Calculated properties

SrBi2O4 (100) [C2/m] on Tm2O2S (01-11) [P-3m1] was studied in r²SCAN+rVV10, where its work of separation W_sep equals 0.417 J/m2, its d_min (film–substrate) equals 2.38 Å and its interfacial dipole shift equals -1.06 eV. Within r²SCAN+rVV10, Ta2O5 (100) [C2/c] on MgNb2O6 (100) [Pbcn] is found to have a work of separation W_sep of 1.63 J/m2, a d_min (film–substrate) of 2.05 Å and an interfacial dipole shift of 1.84 eV. YAlO3 (001) [Pnma] on BaSnO3 (110) [Pm-3m], coincidence cell 2 was studied in r²SCAN+rVV10, where its work of separation W_sep equals 2.03 J/m2, its d_min (film–substrate) equals 1.83 Å and its interfacial dipole shift equals 0.719 eV. F-43m CdS(110) on Fm-3m RbF(100) was studied in r²SCAN+rVV10, where its work of separation W_sep equals 0.337 J/m2, its d_min (film–substrate) equals 2.26 Å and its interfacial dipole shift equals 2.17 eV. PbS (100) [Fm-3m] on CaSO4 (010) [Cmcm] was studied in r²SCAN+rVV10, where its work of separation W_sep equals 0.251 J/m2, its d_min (film–substrate) equals 2.91 Å and its interfacial dipole shift equals 0.0429 eV. the MgAl2O4 (001)/Ru (0001) interface was studied in r²SCAN+rVV10 (remark: this method failed a lab check: a work of adhesion's change between two substrates), where its work of separation W_sep equals 0.940 J/m2, its effective work of adhesion min(W_sep, 2γ_metal) equals 0.939 J/m2 and its contact angle θ equals 135 degrees. WS2 (0001) [P63/mmc] on SiC (111)B [F-43m] was studied in r²SCAN+rVV10, where its work of separation W_sep equals 0.628 J/m2, its d_min (film–substrate) equals 2.30 Å and its interfacial dipole shift equals -0.433 eV. Within r²SCAN+rVV10, TmMg (111) [Pm-3m] on Cu (111) [Fm-3m], coincidence cell 2 is found to have a work of separation W_sep of 2.64 J/m2, a d_min (film–substrate) of 2.46 Å and a contact potential of -2.05 eV. Pd (111) [Fm-3m] on SnNb2O6 (100) [C2/c] was studied in r²SCAN+rVV10 (remark: this method failed a lab check: work of separation), where its work of separation W_sep equals 1.44 J/m2. ScB12 (111) [Fm-3m] on SnS (100) [Pnma] was studied in r²SCAN+rVV10 (remark: this method failed a lab check: work of separation), where its work of separation W_sep equals 1.12 J/m2. Ta (110) [Im-3m] on SiGe (110) [F-43m] was studied in r²SCAN+rVV10 (remark: this method failed a lab check: work of separation), where its work of separation W_sep equals 3.53 J/m2. AlInP2 (100) [P-4m2] [zincblende (110)] on BaMoO4 (001) [I41/a], coincidence cell 2 was studied in r²SCAN+rVV10, where its work of separation W_sep equals 0.873 J/m2, its d_min (film–substrate) equals 1.84 Å and its interfacial dipole shift equals 1.65 eV. Nb (110) [Im-3m] on Ca (100) [Fm-3m] was studied in r²SCAN+rVV10, where its work of separation W_sep equals 1.77 J/m2, its d_min (film–substrate) equals 3.05 Å and its contact potential equals 1.85 eV. HfIr3 (110) [Pm-3m] on ScAl3N4 (010) [Cm] [wurtzite (11-20)] was studied in r²SCAN+rVV10 (remark: this method failed a lab check: work of separation), where its work of separation W_sep equals 2.57 J/m2. Within r²SCAN+rVV10, TbAs (100) [Fm-3m] on Cu (100) [Fm-3m] is found to have a work of separation W_sep of 1.91 J/m2, a d_min (film–substrate) of 2.53 Å and a contact potential of -0.640 eV. Within r²SCAN+rVV10, ZnAl2Te4 (100) [I-4] on BaSnO3 (100) [Pm-3m] is found to have a work of separation W_sep of 0.262 J/m2, a d_min (film–substrate) of 3.05 Å and an interfacial dipole shift of -0.716 eV. P63/mmc ZrNi3(0001) on P-6m2 InSe(0001) was studied in r²SCAN+rVV10 (remark: this method failed a lab check: work of separation), where its work of separation W_sep equals 1.31 J/m2. TbAs (100) [Fm-3m] on WC (10-10) [P-6m2] was studied in r²SCAN+rVV10, where its work of separation W_sep equals 2.06 J/m2, its d_min (film–substrate) equals 2.04 Å and its contact potential equals -1.50 eV. the YF3 (111)/W (110) interface was studied in r²SCAN+rVV10 (remark: this method failed a lab check: a work of adhesion's change between two substrates), where its work of separation W_sep equals 0.900 J/m2, its effective work of adhesion min(W_sep, 2γ_metal) equals 0.899 J/m2 and its contact angle θ equals 140 degrees. HfN (100) [Fm-3m] on Cu3PSe4 (010) [Pmn21] was studied in r²SCAN+rVV10 (remark: this method failed a lab check: work of separation), where its work of separation W_sep equals 2.03 J/m2. the NaTaO3 (001)/Pt3Sn (111) interface was studied in r²SCAN+rVV10 (remark: this method failed a lab check: a work of adhesion's change between two substrates), where its work of separation W_sep equals 0.730 J/m2, its effective work of adhesion min(W_sep, 2γ_metal) equals 0.732 J/m2 and its contact angle θ equals 125 degrees. I-42d AgAlTe2(101) on P63/mmc MoTe2(0001) was studied in r²SCAN+rVV10, where its work of separation W_sep equals 0.214 J/m2, its d_min (film–substrate) equals 3.10 Å and its interfacial dipole shift equals 0.200 eV. Within r²SCAN+rVV10, CuAlSe2 (110) [I-42d] on Si (110) [Fd-3m] is found to have a work of separation W_sep of 1.95 J/m2, a d_min (film–substrate) of 2.23 Å and an interfacial dipole shift of -0.364 eV. Within r²SCAN+rVV10, CaIn2P2 (0001) [P63/mmc] on BiF3 (101) [Pnma] is found to have a work of separation W_sep of 0.916 J/m2, a d_min (film–substrate) of 2.12 Å and an interfacial dipole shift of -0.482 eV. the Na2O (111)/Ir (111) interface was studied in r²SCAN+rVV10 (remark: this method failed a lab check: a work of adhesion's change between two substrates), where its work of separation W_sep equals 0.760 J/m2, its effective work of adhesion min(W_sep, 2γ_metal) equals 0.760 J/m2 and its contact angle θ equals 138 degrees. Within r²SCAN+rVV10, SrBi2O4 (100) [C2/m] on SnS (100) [Pnma] is found to have a work of separation W_sep of 0.321 J/m2, a d_min (film–substrate) of 3.57 Å and an interfacial dipole shift of -0.259 eV. Within r²SCAN+rVV10, PtGe2 (010) [Pnnm] on BeSiN2 (100) [Pna21] (remark: this method failed a lab check: work of separation) is found to have a work of separation W_sep of 2.08 J/m2. Within r²SCAN+rVV10, Nb6C5 (021) [C2/m] on Cu (100) [Fm-3m], coincidence cell 4 is found to have a work of separation W_sep of 2.97 J/m2, a d_min (film–substrate) of 1.94 Å and a contact potential of -1.18 eV. Nb2GaC (0001) [P63/mmc] on Al2O3 (0001) [R-3c] was studied in r²SCAN+rVV10 (remark: this method failed a lab check: work of separation), where its work of separation W_sep equals 1.61 J/m2. Within r²SCAN+rVV10, Fm-3m TiN(100) on I4/m Ba2CaWO6(110) (remark: this method failed a lab check: work of separation) is found to have a work of separation W_sep of 2.31 J/m2. Within r²SCAN+rVV10, CuBS2 (103) [I-42d] on BaSe3 (101) [P-421m] is found to have a work of separation W_sep of 0.671 J/m2, a d_min (film–substrate) of 2.30 Å and an interfacial dipole shift of 0.566 eV. Rh (100) [Fm-3m] on BaCu2O2 (001) [I41/amd] was studied in r²SCAN+rVV10 (remark: this method failed a lab check: work of separation), where its work of separation W_sep equals 1.79 J/m2.